Calculated properties

β-SiC, vacancy-phosphorus pair (v_{Si}–P_{Si}), 3C polytype, charge 0, spin 3/2, about Cs symmetry, nucleus: C with 3 Si at 1.84 Å, with the most spin / hybrid DFT (HSE06) / A_iso(¹³C) 41.5 MHz / b(¹³C) (where A∥ = a + 2b) 19.6 MHz / Voronoi spin population of the atom 0.687 electrons / atomic s spin population ρ_s (PAW sphere) 0.029 electrons / p-orbital spin population in the atom's PAW sphere 0.338 electrons
C (space group Fd-3m), silicon–vacancy pair (v_{C}–Si_{C}), charge 0, spin 1, about D3d symmetry, nucleus: C with 3 C at 1.52 to 1.54 Å and 1 Si at 1.99 Å, with the most spin, mean of 6 alike / PBEsol on HSE06 geometries / A_iso(¹³C) 28.4 MHz / b(¹³C) (where A∥ = a + 2b) 9.92 MHz / Voronoi spin population of the atom 0.175 electrons